* antimony-doped 2H-MoSe2 (P63/mmc) at a doping level of 6.7×10²⁰ atoms/cm³ (2.08% Se-site substitution), layered bulk crystal, periodic neutral dopants, pristine r2SCAN+rVV10 cell, no SOC: TASK on r2SCAN+rVV10 geometries (remark: the same calculation in HSE06 missed its lab check; the sampled k-points may miss some valleys) m*_opt (undoped host + jellium, same hole concentration) 0.951 mₑ, unscreened plasma frequency ħω_p (undoped host, same hole density, compensating jellium) 0.988 eV
* α-Ga2O3 (R-3c) doped with H on 1.04% of the O sites (6.5×10²⁰ cm⁻³), periodic charge-neutral doping, pristine r2SCAN lattice constants, SOC not included: TASK on r2SCAN geometries (remark: the same calculation in HSE06 missed its lab check) rigid-band electron optical effective mass of the undoped host at equal carrier density 0.388 mₑ, unscreened ħω_p (undoped host, rigid bands, same electron concentration) 1.52 eV
* AlAs (F-43m) with Be replacing 1.56% of the Al atoms (3.4×10²⁰ cm⁻³), periodic charge-neutral doping, pristine r2SCAN lattice constants, SOC not included: TASK on r2SCAN geometries (remark: the same calculation in HSE06 missed its lab check) hole optical mass from rigid-band filling of the pure host to the same carrier concentration 0.539 mₑ, unscreened plasma energy Ep for an equal density of holes in the frozen band structure of the undoped crystal 0.934 eV
* GaP (F-43m) with 6.25% of the Ga atoms replaced by Zn (1.5×10²¹ cm⁻³), periodic charge-neutral doping, pristine r2SCAN lattice constants, SOC not included: LAK on r2SCAN geometries (remark: the same calculation in HSE06 missed its lab check) hole optical mass from rigid-band filling of the pure host to the same carrier concentration 0.510 mₑ, unscreened plasma energy Ep for an equal density of holes in the frozen band structure of the undoped crystal 2.04 eV
* antimony-doped 2H-WS2 (P63/mmc) at a doping level of 7.7×10²⁰ atoms/cm³ (2.08% S-site substitution), layered bulk crystal, periodic neutral dopants, pristine r2SCAN+rVV10 cell, no SOC: HSE06 on r2SCAN+rVV10 geometries (remark: this method missed its lab check) hole optical mass from rigid-band filling of the pure host to the same carrier concentration 0.740 mₑ, unscreened plasma energy Ep for an equal density of holes in the frozen band structure of the undoped crystal 1.19 eV
* α-Ga2O3 (R-3c) doped with Zr on 3.12% of the Ga sites (1.3×10²¹ cm⁻³), periodic charge-neutral doping, pristine r2SCAN lattice constants, SOC not included: HSE06 on r2SCAN geometries (remark: this method missed its lab check) rigid-band electron optical effective mass of the undoped host at equal carrier density 0.422 mₑ, unscreened ħω_p (undoped host, rigid bands, same electron concentration) 2.06 eV
* 2H-MoS2 (P63/mmc) with N on 1.56% of the S sites (5.8×10²⁰ cm⁻³), bulk layered crystal, periodic array of neutral dopants, at the undoped r2SCAN+rVV10 lattice, no spin-orbit coupling: TASK on r2SCAN+rVV10 geometries (remark: the same calculation in HSE06 missed its lab check) hole optical mass from rigid-band filling of the pure host to the same carrier concentration 0.811 mₑ, unscreened plasma energy Ep for an equal density of holes in the frozen band structure of the undoped crystal 0.990 eV
* bromine-doped 2H-WSe2 (P63/mmc) at a doping level of 6.7×10²⁰ atoms/cm³ (2.08% Se-site substitution), layered bulk crystal, periodic neutral dopants, pristine r2SCAN+rVV10 cell, no SOC: LAK on r2SCAN+rVV10 geometries (remark: the same calculation in HSE06 missed its lab check) rigid-band electron optical effective mass of the undoped host at equal carrier density 0.568 mₑ, unscreened ħω_p (undoped host, rigid bands, same electron concentration) 1.28 eV
* AlAs (F-43m) with C on 3.12% of the As sites (6.8×10²⁰ cm⁻³), periodic array of neutral dopants, at the undoped r2SCAN lattice, no spin-orbit coupling: HSE06 on r2SCAN geometries (remark: this method missed its lab check) hole optical mass from rigid-band filling of the pure host to the same carrier concentration 0.531 mₑ, unscreened plasma energy Ep for an equal density of holes in the frozen band structure of the undoped crystal 1.33 eV